Relaxed structures from a DFT study of In on Ga's site at the perfect screw dislocation in GaP (F-43m)

They can include metastable forms and reference structures, such as a clean host or a free molecule. Learned potentials proposed many of the starting structures, and made any amorphous part.

The defect in the dipole's cell (Ga287InP288, charge -2), relaxed in r2SCAN:
576
Lattice="20.4179 -18.8984 1.9269 19.8643 18.8984 -1.9277 0 0 15.4207" pbc="T T T"
Ga 28.943 9.846 -0.923
Ga 13.307 6.629 -0.651
P 13.31 8.986 -0.723
P 26.7 9.118 -0.716
Ga 15.538 9.783 -0.577
Ga 24.452 13.037 -0.565
P 17.8 5.883 -0.484
P 24.479 5.949 -0.539
Ga 20.023 6.691 -0.466
P 20.013 9.053 -0.507
Ga 22.237 9.862 -0.542
P 15.538 12.138 -0.54
P 22.228 12.225 -0.482
Ga 17.754 12.953 -0.452
Ga 17.828 3.525 -0.343
P 17.735 15.311 -0.306
Ga 19.942 16.135 -0.277
Ga 39.153 0.378 0.036
P 19.868 18.489 -0.011
Ga 5.566 0.463 0.104
Ga 28.751 0.567 0.087
Ga 13.576 -2.841 0.368
Ga 26.915 -2.714 0.431
P 5.475 2.809 0.375
Ga 34.577 3.485 0.456
Ga 7.699 3.562 0.608
P 11.394 -3.73 0.666
P 32.333 2.76 0.661
P 7.701 5.931 0.707
P 29.225 -6.689 0.787
Ga 11.349 -6.049 0.75
Ga 30.076 6.687 0.892
P 9.94 9.044 0.939
Ga 9.933 6.681 1.021
P 30.08 9.055 0.957
P 9.088 -6.691 1.082
Ga 31.463 -5.941 1.098
P 31.462 -3.585 1.11
Ga 27.836 3.676 1.248
P 27.82 6.011 1.172
Ga 12.179 9.801 1.158
P 12.236 2.681 1.291
P 14.44 5.856 1.32
Ga 25.591 9.889 1.253
P 25.591 12.256 1.319
Ga 16.668 6.654 1.42
Ga 23.37 6.724 1.399
P 16.661 9.013 1.369
P 23.362 9.089 1.371
Ga 18.884 9.821 1.42
Ga 14.407 12.926 1.375
P 4.557 -3.497 1.527
Ga 33.681 -2.829 1.524
Ga 6.768 -2.659 1.458
P 10.301 -0.549 1.504
P 25.627 2.794 1.509
Ga 14.454 3.495 1.465
P 21.145 5.915 1.47
P 18.875 12.181 1.47
Ga 21.093 12.993 1.468
P 18.951 2.738 1.619
Ga 21.169 3.553 1.606
P 21.063 15.351 1.622
Ga 12.439 0.357 1.844
Ga 25.576 0.415 1.816
P 16.818 -0.436 1.947
P 23.389 -0.382 1.896
Ga 2.192 0.421 1.936
Ga 19.025 0.384 1.898
P 33.589 -0.51 1.994
P 6.688 -0.321 2.011
Ga 35.784 0.334 1.968
P 19.219 -16.162 2.222
Ga 21.431 -15.341 2.228
P 21.337 -3.548 2.192
Ga 16.886 -2.793 2.187
Ga 23.557 -2.727 2.228
P 19.147 -6.716 2.348
Ga 21.369 -5.904 2.347
P 14.672 -3.605 2.315
P 35.717 2.691 2.326
Ga 4.357 3.59 2.314
P 21.411 -12.98 2.357
Ga 16.935 -12.246 2.409
Ga 23.633 -12.173 2.424
P 23.632 -9.812 2.447
Ga 19.156 -9.077 2.4
Ga 14.682 -5.965 2.447
P 28.121 -3.5 2.448
P 14.711 -13.042 2.512
P 16.932 -9.882 2.454
P 25.859 -6.646 2.49
Ga 10.197 -2.797 2.503
Ga 25.858 -9 2.57
Ga 28.099 -5.852 2.65
Ga 28.949 0.546 2.59
P 8.824 2.89 2.621
Ga 12.456 -9.109 2.666
P 12.46 -6.751 2.675
Ga 31.197 3.526 2.705
P 31.212 5.893 2.765
Ga 8.745 0.569 2.897
Ga 28.951 9.852 2.937
Ga 30.367 -2.749 3.003
P 11.079 5.875 3.015
P 32.596 -6.744 3.066
Ga 7.965 -5.858 3.07
P 28.963 2.851 3.105
Ga 11.076 3.505 3.115
P 13.302 9.018 3.132
P 7.988 -3.48 3.227
Ga 13.309 6.655 3.204
Ga 26.719 6.729 3.158
P 26.713 9.097 3.15
P 24.49 5.942 3.318
P 20.01 9.047 3.346
Ga 15.534 9.795 3.28
Ga 22.234 9.856 3.313
P 15.529 12.151 3.317
Ga 24.449 13.029 3.283
P 34.816 -3.625 3.443
Ga 24.52 3.576 3.435
P 17.793 5.872 3.369
Ga 20.017 6.685 3.387
P 22.227 12.218 3.369
Ga 17.747 12.963 3.404
Ga 3.407 -2.722 3.511
P 15.589 2.7 3.451
P 22.296 2.772 3.548
Ga 17.815 3.511 3.512
Ga 37.018 -2.798 3.562
P 17.721 15.321 3.551
Ga 19.93 16.14 3.582
P 26.866 -0.3 3.676
P 3.267 -0.376 3.842
P 20.15 -0.408 3.843
P 36.968 -0.443 3.839
Ga 15.627 0.355 3.814
Ga 22.349 0.414 3.817
P 30.309 -0.669 3.928
P 13.38 -0.459 3.917
Ga 5.445 0.432 3.922
Ga 39.162 0.38 3.874
P 19.856 18.495 3.855
Ga 32.425 0.254 3.991
P 22.561 -16.122 4.132
P 18.01 -3.582 4.125
Ga 20.225 -2.763 4.093
Ga 18.069 -15.39 4.181
P 24.729 -3.485 4.201
Ga 13.524 -2.809 4.222
Ga 26.967 -2.63 4.246
P 5.486 2.803 4.23
P 18.06 -13.023 4.315
Ga 20.283 -12.209 4.294
P 20.282 -9.845 4.329
P 22.507 -6.668 4.296
Ga 18.031 -5.941 4.27
Ga 34.547 3.456 4.32
P 24.76 -12.949 4.357
Ga 15.812 -9.11 4.399
Ga 22.509 -9.031 4.36
P 15.81 -6.749 4.36
Ga 24.738 -5.846 4.376
Ga 13.584 -12.268 4.489
Ga 26.984 -12.155 4.523
P 13.59 -9.907 4.546
P 26.989 -9.798 4.521
P 11.278 -3.507 4.502
P 32.336 2.633 4.507
Ga 7.688 3.68 4.503
P 29.237 -6.675 4.643
Ga 11.299 -5.904 4.599
P 7.685 6.01 4.574
Ga 29.225 -9.031 4.737
Ga 30.074 6.669 4.755
P 30.076 9.041 4.814
P 9.943 9.06 4.792
P 9.08 -6.673 4.944
Ga 9.938 6.699 4.873
Ga 31.49 -5.963 4.981
P 31.498 -3.646 4.996
P 27.848 5.899 5.04
Ga 12.18 9.812 5.034
Ga 25.582 9.887 5.1
P 12.223 2.632 5.174
Ga 27.873 3.505 5.153
P 14.434 5.838 5.169
P 16.662 9.005 5.217
P 23.359 9.08 5.224
P 25.576 12.248 5.173
Ga 14.406 12.936 5.24
Ga 6.786 -2.695 5.285
Ga 14.446 3.47 5.327
P 21.142 5.914 5.321
Ga 16.663 6.644 5.272
Ga 23.368 6.715 5.251
Ga 18.885 9.82 5.272
P 18.88 12.181 5.318
Ga 21.1 12.996 5.318
P 4.564 -3.51 5.373
Ga 33.684 -2.822 5.377
P 25.629 2.795 5.373
Ga 8.716 0.527 5.513
P 18.951 2.737 5.468
Ga 21.171 3.553 5.453
P 21.075 15.357 5.468
Ga 25.762 0.441 5.615
P 16.817 -0.444 5.739
P 23.515 -0.364 5.75
Ga 19.015 0.381 5.715
P 33.692 -0.487 5.808
P 6.579 -0.368 5.795
Ga 35.852 0.334 5.811
Ga 2.192 0.423 5.822
Ga 12.347 0.32 5.911
Ga 16.878 -2.798 6.025
P 19.218 -16.161 6.071
Ga 21.43 -15.343 6.077
P 14.665 -3.613 6.138
P 21.356 -3.538 6.051
Ga 23.582 -2.714 6.075
P 21.417 -12.98 6.21
P 19.152 -6.713 6.207
Ga 21.378 -5.899 6.202
P 35.736 2.69 6.175
Ga 4.355 3.591 6.152
Ga 16.924 -12.255 6.268
Ga 23.639 -12.167 6.278
P 16.931 -9.887 6.314
P 23.638 -9.806 6.301
Ga 19.155 -9.076 6.257
P 25.872 -6.639 6.341
Ga 14.679 -5.973 6.288
P 28.128 -3.46 6.309
P 14.702 -13.063 6.379
Ga 25.869 -9.001 6.419
P 8.819 2.766 6.41
Ga 12.45 -9.116 6.49
P 12.451 -6.753 6.471
Ga 28.108 -5.82 6.497
Ga 10.195 -2.892 6.57
Ga 31.171 3.442 6.562
P 31.202 5.84 6.617
Ga 30.377 -2.715 6.843
Ga 28.944 9.839 6.788
Ga 7.944 -5.873 6.936
P 10.286 -0.566 6.909
P 30.502 -0.409 6.86
Ga 11.038 3.504 6.943
P 11.066 5.869 6.862
P 32.596 -6.733 6.961
Ga 26.712 6.732 6.972
P 13.312 8.986 6.977
P 26.705 9.094 6.987
P 7.947 -3.509 7.112
P 28.949 2.727 7.093
Ga 13.307 6.63 7.053
Ga 15.539 9.78 7.13
Ga 24.451 13.038 7.14
P 17.799 5.882 7.223
P 24.488 5.934 7.169
Ga 20.022 6.691 7.24
P 20.012 9.052 7.2
Ga 22.237 9.861 7.164
P 15.543 12.134 7.16
P 22.228 12.225 7.225
P 34.81 -3.612 7.309
P 15.614 2.705 7.308
Ga 24.516 3.567 7.305
Ga 17.757 12.954 7.255
Ga 37.013 -2.795 7.43
Ga 3.422 -2.713 7.358
P 22.288 2.771 7.399
Ga 17.827 3.525 7.362
P 17.74 15.312 7.398
Ga 19.946 16.136 7.43
Ga 22.344 0.412 7.627
P 3.354 -0.364 7.7
P 20.126 -0.404 7.678
P 26.742 -0.367 7.665
P 36.956 -0.441 7.722
Ga 15.786 0.363 7.66
Ga 39.146 0.382 7.741
P 19.878 18.491 7.687
P 13.635 -0.486 7.751
Ga 32.46 0.277 7.788
Ga 5.566 0.464 7.811
Ga 20.214 -2.759 7.939
P 22.557 -16.118 7.989
Ga 18.077 -15.384 8.033
P 17.995 -3.576 7.975
Ga 20.286 -12.209 8.145
Ga 18.021 -5.938 8.122
P 24.708 -3.512 8.064
Ga 13.574 -2.842 8.077
Ga 26.937 -2.688 8.13
P 5.474 2.81 8.083
P 18.067 -13.021 8.168
P 24.762 -12.946 8.214
P 20.285 -9.847 8.182
Ga 22.509 -9.036 8.213
P 15.797 -6.743 8.215
P 22.504 -6.678 8.152
Ga 24.732 -5.866 8.229
Ga 28.877 0.483 8.157
Ga 34.576 3.471 8.162
Ga 13.564 -12.269 8.343
Ga 15.799 -9.109 8.254
Ga 7.698 3.561 8.317
Ga 26.982 -12.136 8.406
P 13.568 -9.892 8.4
P 26.989 -9.781 8.389
P 11.392 -3.732 8.376
P 32.375 2.646 8.364
P 7.701 5.93 8.415
P 29.234 -6.657 8.497
Ga 11.347 -6.051 8.46
Ga 29.231 -9.023 8.594
Ga 30.08 6.676 8.595
P 9.941 9.04 8.643
Ga 9.933 6.677 8.728
P 30.081 9.048 8.667
P 9.087 -6.696 8.793
Ga 31.462 -5.887 8.846
P 31.443 -3.515 8.898
P 27.821 6.013 8.891
Ga 12.185 9.78 8.864
Ga 25.589 9.888 8.948
P 12.236 2.679 8.999
Ga 27.841 3.677 8.966
P 14.442 5.851 9.023
P 25.59 12.256 9.021
Ga 16.668 6.651 9.127
Ga 23.369 6.722 9.1
P 16.663 9.01 9.076
P 23.361 9.087 9.076
Ga 18.886 9.819 9.128
Ga 14.42 12.908 9.077
P 4.557 -3.496 9.234
Ga 33.676 -2.817 9.24
Ga 6.767 -2.659 9.166
P 10.299 -0.55 9.213
P 25.633 2.793 9.236
Ga 14.454 3.492 9.171
P 21.143 5.915 9.174
P 18.878 12.179 9.177
Ga 21.096 12.993 9.176
P 18.948 2.737 9.324
Ga 21.166 3.552 9.307
P 21.066 15.351 9.329
Ga 25.587 0.413 9.524
P 16.816 -0.437 9.65
P 23.397 -0.381 9.613
Ga 2.199 0.423 9.641
Ga 12.438 0.355 9.552
Ga 19.022 0.383 9.592
P 33.634 -0.474 9.65
P 6.687 -0.32 9.718
Ga 35.828 0.352 9.691
P 19.22 -16.159 9.927
Ga 21.432 -15.338 9.935
P 21.336 -3.548 9.9
Ga 16.885 -2.793 9.892
Ga 23.554 -2.727 9.929
P 14.671 -3.606 10.023
P 35.74 2.705 10.035
Ga 4.357 3.589 10.023
P 21.414 -12.977 10.066
Ga 16.933 -12.25 10.119
Ga 23.635 -12.169 10.133
Ga 19.155 -9.078 10.108
P 19.147 -6.716 10.056
Ga 21.37 -5.905 10.054
P 14.712 -13.052 10.224
P 16.932 -9.885 10.163
P 23.637 -9.807 10.157
P 25.867 -6.634 10.203
Ga 14.681 -5.966 10.156
P 28.124 -3.472 10.198
Ga 10.195 -2.797 10.213
Ga 25.864 -8.994 10.28
P 8.823 2.887 10.33
Ga 12.454 -9.111 10.374
P 12.459 -6.752 10.384
Ga 28.111 -5.843 10.367
Ga 31.225 3.506 10.383
P 31.217 5.88 10.468
Ga 8.743 0.568 10.608
Ga 28.802 0.619 10.637
Ga 28.948 9.861 10.638
P 11.08 5.87 10.723
P 32.613 -6.77 10.768
Ga 7.963 -5.856 10.777
Ga 11.076 3.5 10.824
P 13.31 8.997 10.836
P 7.987 -3.479 10.936
Ga 30.352 -2.789 10.868
P 28.959 2.94 10.88
Ga 13.313 6.639 10.912
Ga 26.701 6.761 10.853
P 26.705 9.12 10.854
P 24.481 5.95 11.025
Ga 15.538 9.787 10.989
Ga 22.234 9.856 11.019
P 15.537 12.144 11.024
Ga 24.45 13.029 10.99
P 34.842 -3.643 11.128
Ga 24.502 3.584 11.142
P 17.792 5.872 11.078
Ga 20.017 6.684 11.094
P 20.01 9.046 11.055
P 22.227 12.218 11.078
Ga 17.755 12.956 11.114
Ga 3.41 -2.722 11.219
P 15.588 2.7 11.159
Ga 17.813 3.511 11.219
Ga 37.04 -2.801 11.271
P 22.281 2.777 11.254
P 17.734 15.314 11.26
Ga 19.94 16.139 11.292
P 20.127 -0.41 11.543
P 37.017 -0.444 11.543
P 26.774 -0.322 11.48
Ga 15.627 0.355 11.521
Ga 22.314 0.42 11.509
P 13.379 -0.458 11.625
P 3.268 -0.376 11.551
Ga 32.585 0.337 11.637
Ga 5.446 0.43 11.632
Ga 39.2 0.383 11.579
P 19.868 18.493 11.571
P 22.562 -16.122 11.84
P 18.004 -3.584 11.833
Ga 20.216 -2.765 11.799
Ga 18.088 -15.382 11.891
P 24.692 -3.499 11.918
Ga 13.524 -2.808 11.931
P 30.418 -0.553 11.882
P 5.484 2.8 11.94
P 18.067 -13.018 12.025
Ga 20.287 -12.207 12.003
P 20.281 -9.845 12.038
P 22.498 -6.674 12.007
Ga 18.029 -5.942 11.978
Ga 26.912 -2.663 11.983
Ga 34.59 3.483 12.023
P 24.758 -12.952 12.066
Ga 15.812 -9.11 12.107
Ga 22.507 -9.035 12.069
P 15.809 -6.749 12.069
Ga 24.726 -5.86 12.088
Ga 13.587 -12.267 12.192
Ga 26.983 -12.163 12.232
P 26.985 -9.808 12.231
P 11.278 -3.506 12.211
P 32.376 2.671 12.214
Ga 7.687 3.676 12.213
P 13.59 -9.906 12.255
Ga 11.299 -5.902 12.307
P 7.683 6.004 12.285
Ga 29.224 -9.056 12.445
P 29.231 -6.701 12.355
Ga 30.065 6.692 12.443
P 9.944 9.043 12.502
P 30.075 9.058 12.515
Ga 9.938 6.686 12.583
P 9.079 -6.667 12.651
Ga 31.495 -6.048 12.68
P 31.536 -3.731 12.721
Ga 12.188 9.774 12.738
Ga 27.821 3.623 12.844
P 27.82 5.982 12.751
Ga 25.578 9.898 12.81
P 12.224 2.632 12.886
P 14.434 5.836 12.884
P 16.662 9.005 12.931
P 23.356 9.086 12.935
P 25.575 12.256 12.884
Ga 14.414 12.919 12.948
Ga 6.786 -2.694 12.996
Ga 14.447 3.468 13.04
P 21.138 5.917 13.032
Ga 16.664 6.643 12.984
Ga 23.362 6.722 12.96
Ga 18.886 9.817 12.984
P 18.881 12.179 13.032
Ga 21.101 12.995 13.031
P 4.564 -3.51 13.083
Ga 33.733 -2.884 13.059
P 25.605 2.813 13.082
Ga 8.715 0.527 13.225
P 18.945 2.738 13.178
Ga 21.162 3.556 13.164
P 21.076 15.356 13.182
Ga 25.632 0.453 13.348
P 33.807 -0.553 13.377
P 16.81 -0.443 13.449
Ga 19.006 0.382 13.424
P 6.578 -0.368 13.507
P 23.426 -0.367 13.457
Ga 35.932 0.344 13.512
Ga 2.201 0.421 13.536
Ga 12.35 0.32 13.622
Ga 16.877 -2.797 13.735
P 19.228 -16.161 13.783
Ga 21.436 -15.343 13.79
P 14.665 -3.611 13.848
P 21.336 -3.543 13.761
Ga 23.552 -2.716 13.792
P 21.416 -12.983 13.92
P 19.147 -6.714 13.917
Ga 21.37 -5.902 13.914
P 35.742 2.692 13.888
Ga 4.355 3.587 13.865
Ga 16.935 -12.246 13.977
Ga 23.637 -12.176 13.989
P 16.932 -9.881 14.024
P 23.629 -9.818 14.011
Ga 19.156 -9.075 13.967
Ga 14.68 -5.971 13.997
P 28.069 -3.541 14.024
P 14.712 -13.045 14.087
Ga 25.857 -9.026 14.131
P 25.846 -6.67 14.053
P 30.289 -0.603 14.148
P 8.819 2.766 14.121
Ga 12.452 -9.109 14.196
P 12.452 -6.748 14.18
Ga 28.08 -5.893 14.216
Ga 31.166 3.522 14.249
Ga 10.196 -2.891 14.281
P 31.195 5.893 14.311
Ga 30.323 -2.921 14.52
Ga 7.944 -5.869 14.646
P 10.288 -0.566 14.62
P 11.066 5.868 14.576
P 32.613 -6.78 14.657
P 28.931 2.815 14.716
Ga 11.038 3.504 14.655
Ga 26.694 6.767 14.696
P 7.948 -3.506 14.822
P 34.823 -3.626 15.018
P 15.615 2.707 15.023
Ga 24.499 3.584 15.015
Ga 37.026 -2.804 15.136
Ga 3.423 -2.715 15.071
P 22.277 2.776 15.111
P 26.634 -0.392 15.324
In 32.414 0.295 15.339
P 36.965 -0.452 15.44
P 3.354 -0.366 15.418
P 20.101 -0.405 15.395
Ga 15.789 0.364 15.376
Ga 22.307 0.417 15.352
P 13.637 -0.485 15.464
P 22.559 -16.121 15.702
Ga 18.088 -15.383 15.747
P 17.99 -3.576 15.688
Ga 20.207 -2.76 15.655
Ga 18.02 -5.937 15.835
P 24.686 -3.521 15.77
P 18.069 -13.02 15.879
P 24.759 -12.952 15.926
Ga 20.288 -12.211 15.857
P 20.281 -9.85 15.893
Ga 22.505 -9.041 15.925
P 15.796 -6.74 15.926
P 22.494 -6.683 15.863
Ga 24.721 -5.876 15.943
Ga 13.572 -12.253 16.05
Ga 15.802 -9.104 15.964
Ga 26.979 -12.145 16.117
P 13.57 -9.881 16.109
P 26.984 -9.794 16.1
Ga 29.228 -9.047 16.305
